With r²SCAN, we obtain for wz-Al$_{0.75}$Sc$_{0.25}$N with a cation-site La concentration of 8.33% ((0001) epitaxial film, -1% biaxial strain, alloy modeled by one Al$_{32}$Sc$_{12}$La$_4$N$_{48}$ SQS) (remark: the same calculation in r2SCAN+rVV10 missed its lab check) an electromechanical coupling kt² of 11.5 %.
With transition-state theory on HSE06-D3(BJ)//r²SCAN+rVV10, we obtain for the reaction O-H* + benzaldehyde → O-(benzaldehyde·H)* on OH-terminated amorphous HfO$_2$ (6.7 OH nm⁻²) (in-plane cell area 1.19 nm², pressure of the gas 10 Pa) (remark: r2SCAN+rVV10 missed its lab check on sticking probabilities; one patch of a glass that a learned potential made; the product can fall back, so it assumes a further step that takes 1 s; with estimated vibrations) a log10 of the net rate per site in s⁻¹, ignoring competing reactions (150 °C) of -8.1, a log10 of the net rate per site in s⁻¹, ignoring competing reactions (250 °C) of -7.6, a log10 of the net rate per site in s⁻¹, ignoring competing reactions (350 °C) of -8.7 and a log10 of the net rate per site in s⁻¹, ignoring competing reactions (450 °C) of -9.5.